First-principles data

r²SCAN+rVV10 gives an orthorhombic YCuS2(001)/cubic Ge(111) junction, lattice match 2 a work per unit area to separate the interface into two free surfaces of 0.852 J/m², a minimum interfacial distance of 2.34 angstrom and an interface dipole Δ of -0.519 eV. r²SCAN+rVV10 gives Fm-3m Ag(111) on Pmn21 Cu2HgSiSe4(010) a minimum interfacial distance of 2.58 angstrom and an interface dipole Δ of 0.00371 eV. r²SCAN+rVV10 gives a cubic RbMnF3(100)/rock-salt MgO(100) junction a work per unit area to separate the interface into two free surfaces of 1.55 J/m², a minimum interfacial distance of 2.11 angstrom and an interface dipole Δ of -0.0354 eV. r²SCAN+rVV10 with HSE06 band edges gives tetragonal ZrS(001) on rhombohedral KYS2(10-14) (remark: this method failed a lab check: a barrier's change between two metals on one substrate) an n-type Schottky barrier of 0.875 eV and a p-type Schottky barrier of 2.38 eV. DFT-r2SCAN predicts that the AlAs(110)–La interface has an interface energy E_int of -2.24 J/m². HSE06 with r²SCAN's spin-orbit shift gives a CH/PtS2 heterobilayer a calculated band gap of PtS2 of 2.62 eV and a calculated band gap of CH of 4.32 eV. r²SCAN+rVV10 gives Pd(111) on Hf-ended SrHfO3(101) (orthorhombic perovskite structure) (remark: this method failed a lab check: a work of adhesion's change between two substrates) a reversible work per unit area to separate the interface into two free surfaces of 1.48 J/m², an adhesion energy Wad (capped at twice the metal's surface energy) of 1.48 J/m² and a wetting angle of 103 degrees. r²SCAN+rVV10 gives the TiS2–ML MoSi2N4 interface a work per unit area to rigidly separate the interface of 0.300 J/m², an interlayer distance of 3.26 angstrom, a work function Φ of the contact of 5.92 eV and a vacuum-level shift ΔE_vac upon sheet adsorption of -0.494 eV. r²SCAN+rVV10 gives a hexagonal InN(0001)A/vacancy-ordered double perovskite Cs2ZrCl6(111) junction a work per unit area to separate the interface into two free surfaces of 0.779 J/m² and a minimum interfacial distance of 2.83 angstrom. r²SCAN+rVV10 gives P-3m1 MgI2(0001) on Cmcm KCuO2(010), fit 2 a work per unit area to separate the interface into two free surfaces of 0.131 J/m², a minimum interfacial distance of 3.44 angstrom and an interface dipole Δ of 0.224 eV. r²SCAN+rVV10 gives the Ru(0001)/Mg-terminated cubic perovskite-structured KMgF3(001) interface (remark: this method failed a lab check: a work of adhesion's change between two substrates) a reversible work per unit area to separate the interface into two free surfaces of 0.600 J/m², an adhesion energy Wad (capped at twice the metal's surface energy) of 0.600 J/m² and a wetting angle of 145 degrees. r²SCAN+rVV10 predicts that a PbFCl-type LaSF(001)/tetragonal Cu2CdSiTe4(001) junction has a work per unit area to separate the interface into two free surfaces of 0.381 J/m², a minimum interfacial distance of 2.28 angstrom and an interface dipole Δ of 0.238 eV. HSE06 with r²SCAN's spin-orbit shift gives a PdS2/BiOBr heterobilayer a calculated band gap of BiOBr of 3.08 eV and a calculated band gap of PdS2 of 2.21 eV. r²SCAN+rVV10 gives a tetragonal Nd2O2Te(101)/tetragonal Dy2O2Te(101) junction, lattice match 2 a work per unit area to separate the interface into two free surfaces of 2.52 J/m², a minimum interfacial distance of 2.21 angstrom and an interface dipole Δ of -0.552 eV. r²SCAN+rVV10 with HSE06 band edges predicts that a GaS/MoSe2 heterobilayer (remark: this method failed a lab check: barrier for holes) has a valence band lineup (MoSe2 measured from GaS) of 1.20 eV. r²SCAN+rVV10 with HSE06 band edges predicts that monoclinic Cu2SiSe3(010) on a tetragonal CdZnTe2(100) [zincblende (110)] substrate has a valence band lineup (Cu2SiSe3 measured from CdZnTe2) of 0.331 eV and a conduction band lineup (Cu2SiSe3 measured from CdZnTe2) of 0.215 eV.